Y6RhAl2 [P-62m] was studied in r2SCAN, where its Js equals 0.12 T and its spin polarisation at the Fermi level equals 36 %.

Ag1 Sn2 Sr1 [Cmcm, no. 63] was studied in r2SCAN, where its density of states at the Fermi level with spin-orbit coupling equals 0.39 per eV per atom.

As2 Ba6 S1 Se1 [P21/c, no. 14] was studied in r2SCAN+rVV10, where its largest magnetic moment from the spin density integrated over an atomic sphere equals 0.08 Bohr magnetons.

Within r2SCAN, Sr2MgZn3Si4 [P-4m2] is found to have a resistivity–mean free path product along the worst axis of 143 ×10⁻¹⁶ Ω m².

Ge7 La3 Ni2 [Cmmm, no. 65] was studied in r2SCAN, where its E_f equals -0.68 eV per atom.

Ho1 Ir2 [Fd-3m, no. 227] was studied in r2SCAN, where its color coordinate L* equals 85, its color coordinate a* equals 2, its colour coordinate b* equals 0.00 and its chroma (C*ab) equals 2.

Au5 Ba16 Rh3 [Cm, no. 8] was studied in r2SCAN, where its Ba 5p PDOS per atom integrated over occupied states equals 6.0, its band center ε_5p − EF of occupied Ba states equals -14.29 eV, its Rh 4d PDOS per atom integrated over occupied states equals 9.1, its band center ε_4d − EF of occupied Rh states equals -1.73 eV, its Au 5d PDOS per atom integrated over occupied states equals 9.8 and its band center ε_5d − EF of occupied Au states equals -4.84 eV.

Within r2SCAN+U, Ba1 F5 Mo1 [C2/c, no. 15] is found to have an elastic modulus c46 of -7.4 GPa.

Within r2SCAN+rVV10, C12H16CuN2O8 [P-1, no. 2] is found to have an elastic modulus c11 of 36.0 GPa, an elastic modulus c12 of 15.2 GPa, an elastic modulus c13 of 37.0 GPa, an elastic modulus c22 of 24.5 GPa, an elastic modulus c23 of 25.8 GPa and an elastic modulus c33 of 132 GPa.

Within r2SCAN+U, Fe1 O6 S2 [P-1, no. 2] is found to have an elastic modulus c11 of 109 GPa, an elastic modulus c12 of 17.3 GPa, an elastic modulus c13 of 22.4 GPa, an elastic modulus c22 of 79.8 GPa, an elastic modulus c23 of 8.8 GPa and an elastic modulus c33 of 53.7 GPa.

Within r2SCAN+rVV10, C12H8Cl2FeO4S8 [P-1, no. 2] is found to have a modulus of rigidity of 7.3 GPa, a Young's modulus of 19.0 GPa, a Poisson's ratio of 0.31, a crystal density of 2.04 g/cm³, an inverse volume compressibility of 15.2 GPa and a universal anisotropic index of 4.0.

Au3 Ba1 Ga2 [Cmcm, no. 63] was studied in r2SCAN, where its ε1 at 633 nm equals -3.4 and its imaginary part of the relative permittivity at 633 nm equals 20.